{"compound": "tetragonal TbPt2Ge2", "space_group": "P4/nmm", "method": "r2SCAN", "average Bader volume per Tb atom [Å3]": 17.1, "average Bader volume per Pt atom [Å3]": 22.5, "average Bader volume per Ge atom [Å3]": 15.0}
{"compound": "trigonal NaInNpCl6", "space_group": "P-31c", "method": "r2SCAN+U", "average Bader volume per Na atom [Å3]": 9.4, "average Bader volume per In atom [Å3]": 32.4, "average Bader volume per Np atom [Å3]": 18.5, "average Bader volume per Cl atom [Å3]": 36.3}
{"compound": "HgBiSb", "space_group": "P21/m", "method": "r2SCAN+rVV10", "average Bader volume per Hg atom [Å3]": 34.8, "average Bader volume per Bi atom [Å3]": 34.4, "average Bader volume per Sb atom [Å3]": 32.1}
{"compound": "orthorhombic ordered MnGa0.25Al0.75", "space_group": "Pmmm", "method": "r2SCAN", "average Bader volume per Mn atom [Å3]": 14.8, "average Bader volume per Ga atom [Å3]": 16.9, "average Bader volume per Al atom [Å3]": 11.8}
{"compound": "orthorhombic V2O3F", "space_group": "Amm2", "method": "r2SCAN+U", "average Bader volume per V atom [Å3]": 7.5, "average Bader volume per O atom [Å3]": 12.2, "average Bader volume per F atom [Å3]": 11.7}
{"compound": "monoclinic Co3Rh2Se8", "space_group": "C2/m", "method": "r2SCAN", "average Bader volume per Co atom [Å3]": 10.6, "average Bader volume per Rh atom [Å3]": 15.0, "average Bader volume per Se atom [Å3]": 22.1}
{"compound": "tetragonal ZrInAl", "space_group": "I41/amd", "method": "r2SCAN", "average Bader volume per Zr atom [Å3]": 17.3, "average Bader volume per In atom [Å3]": 24.3, "average Bader volume per Al atom [Å3]": 18.2}
{"compound": "Ti2Nb3B6", "space_group": "Cmmm", "method": "r2SCAN", "average Bader volume per Ti atom [Å3]": 9.3, "average Bader volume per Nb atom [Å3]": 12.9, "average Bader volume per B atom [Å3]": 9.6}
{"compound": "K4La3AcSe8", "space_group": "R-3m", "method": "r2SCAN+rVV10", "average Bader volume per K atom [Å3]": 21.9, "average Bader volume per La atom [Å3]": 22.5, "average Bader volume per Ac atom [Å3]": 25.7, "average Bader volume per Se atom [Å3]": 42.1}
{"compound": "MnIrGa", "space_group": "P-62m", "method": "r2SCAN", "average Bader volume per Mn atom [Å3]": 10.9, "average Bader volume per Ir atom [Å3]": 20.2, "average Bader volume per Ga atom [Å3]": 12.5}
{"compound": "trigonal CsLuMo2O8", "space_group": "P-3m1", "method": "r2SCAN", "average Bader volume per Cs atom [Å3]": 36.4, "average Bader volume per Lu atom [Å3]": 12.0, "average Bader volume per Mo atom [Å3]": 11.6, "average Bader volume per O atom [Å3]": 19.6}
{"compound": "orthorhombic TaIr2", "space_group": "Cmmm", "method": "r2SCAN", "average Bader volume per Ta atom [Å3]": 11.8, "average Bader volume per Ir atom [Å3]": 16.9}
{"compound": "Ti2Mn2Ir2GeSi", "space_group": "P-4m2", "method": "r2SCAN", "average Bader volume per Ti atom [Å3]": 8.6, "average Bader volume per Mn atom [Å3]": 11.6, "average Bader volume per Ir atom [Å3]": 19.6, "average Bader volume per Ge atom [Å3]": 13.0, "average Bader volume per Si atom [Å3]": 11.4}
{"compound": "cubic NbCoRhZn", "space_group": "F-43m", "method": "r2SCAN", "average Bader volume per Nb atom [Å3]": 13.0, "average Bader volume per Co atom [Å3]": 13.0, "average Bader volume per Rh atom [Å3]": 17.9, "average Bader volume per Zn atom [Å3]": 11.8}
{"compound": "hexagonal Ca6RhAg2", "space_group": "P-62m", "method": "r2SCAN", "average Bader volume per Ca atom [Å3]": 17.4, "average Bader volume per Rh atom [Å3]": 52.2, "average Bader volume per Ag atom [Å3]": 49.5}
{"compound": "monoclinic Cm3SiS6Cl", "space_group": "P21", "method": "r2SCAN", "average Bader volume of Cm [Å3]": 19.3, "average Bader volume per Si atom [Å3]": 5.4, "average Bader volume per S atom [Å3]": 26.6, "average Bader volume per Cl atom [Å3]": 25.5}
{"compound": "tetragonal Ti2RuAl", "space_group": "P4/mmm", "method": "r2SCAN", "average Bader volume per Ti atom [Å3]": 10.7, "average Bader volume per Ru atom [Å3]": 21.4, "average Bader volume per Al atom [Å3]": 17.7}
{"compound": "triclinic BaAg2SnTe3Se", "space_group": "P1", "method": "r2SCAN+rVV10", "average Bader volume per Ag atom [Å3]": 23.4, "average Bader volume per Ba atom [Å3]": 29.0, "average Bader volume per Sn atom [Å3]": 22.7, "average Bader volume per Te atom [Å3]": 41.1, "average Bader volume per Se atom [Å3]": 33.7}
{"compound": "trigonal InGaIrO6", "space_group": "P-31c", "method": "r2SCAN", "average Bader volume per In atom [Å3]": 11.9, "average Bader volume per Ga atom [Å3]": 6.8, "average Bader volume per Ir atom [Å3]": 10.5, "average Bader volume per O atom [Å3]": 12.1}
{"compound": "orthorhombic In13Bi3", "space_group": "Amm2", "method": "r2SCAN", "average Bader volume per In atom [Å3]": 26.8, "average Bader volume per Bi atom [Å3]": 32.4}
{"compound": "orthorhombic La2Al2Si", "space_group": "Cmcm", "method": "r2SCAN", "average Bader volume per La atom [Å3]": 25.4, "average Bader volume per Al atom [Å3]": 21.7, "average Bader volume per Si atom [Å3]": 33.7}
{"compound": "orthorhombic VRhB3", "space_group": "Cmcm", "method": "r2SCAN", "average Bader volume per V atom [Å3]": 8.2, "average Bader volume per Rh atom [Å3]": 12.8, "average Bader volume per B atom [Å3]": 7.3}
{"compound": "monoclinic NbS2Cl2", "space_group": "C2/m", "method": "r2SCAN+rVV10", "average Bader volume per Nb atom [Å3]": 11.8, "average Bader volume per S atom [Å3]": 22.8, "average Bader volume per Cl atom [Å3]": 25.4}
{"compound": "orthorhombic Nb6Si5", "space_group": "Ibam", "method": "r2SCAN", "average Bader volume per Nb atom [Å3]": 14.6, "average Bader volume per Si atom [Å3]": 17.1}